Calculated properties

HSE06 on r2SCAN geometries predicts that an O atom (bonded to 2 In and 1 Zn; 2.89 Å from the defect) at interstitial H (charge -1; as H on metal; nearest metals Ga at 1.7 Å, Zn at 1.7 Å, Zn at 3.4 Å, In at 3.6 Å and Zn at 3.6 Å) in low-density amorphous InGaZnO4 (4.75 g/cm³) (remark: such values missed their lab check; a learned potential made the glass; usually not the lowest form at this charge) has a nuclear quadrupole coupling constant C_Q of ¹⁷O of 3.95 MHz.